Q: What does hybrid DFT (HSE06) give for Zr-for-Pt substitution in a freestanding 1T-phase PtSe2 monolayer (remark: a hybrid suits the metal reservoir poorly; not checked against measurements)?
A: The formation energy when neutral (from hcp Zr and fcc Pt) is -2.56 eV.

Q: What does DFT (r2SCAN) give for Ta on Al's site near the interface of amorphous Al2O3 on amorphous InGaZnO4 (0.4 Å into the amorphous Al2O3 from interface 2, at a site bonded to 4 O) (remark: one site in one model; shallow levels aren't counted; includes a wider rearrangement of the stack)?
A: The Fermi-level-independent charge state in the band gap of amorphous InGaZnO4 is 2 e.